Simulation summary

polar orthorhombic (Pca21) HfO2 with Si on 6.25% of the cation sites, (001) film at -1% biaxial strain, one quasi-random Hf30Si2O64 cell, lowest unconstrained path found for polarization reversal in 32 formula units
functional: r2SCAN meta-GGA
remark: not checked against measurements; the path passes a structure below both polar states
polarization reversal barrier: 12.0 meV per formula unit

polar orthorhombic (Pca21) HfO2 with Sn on 18.8% of the cation sites, stress-free, one quasi-random Hf26Sn6O64 cell, uniform polarization reversal with the polar and spacer layers swapping roles
functional: r²SCAN+rVV10
remark: not checked against measurements
polarization reversal barrier: 27.9 meV per formula unit
end-point energy difference of the switching path (final minus initial) at fixed dopant arrangement: -2.5 meV per formula unit
switched charge density along c divided by two (Ps): 46.5 μC/cm²

wurtzite Al0.83Sc0.17N containing 8.33 at.% lutetium relative to total cations, stress-free, one quasi-random Al36Sc8Lu4N48 cell, lowest unconstrained path found for polarization reversal in 48 formula units
functional: r2SCAN meta-GGA
remark: not checked against measurements
polarization reversal barrier: 64.1 meV per formula unit

wurtzite GaN containing 50 at.% scandium relative to total cations, stress-free, one quasi-random Ga24Sc24N48 cell, lowest unconstrained path found for polarization reversal in 48 formula units
functional: HSE06 on r²SCAN+rVV10 geometries
remark: not checked against measurements
polarization reversal barrier: 56.8 meV per formula unit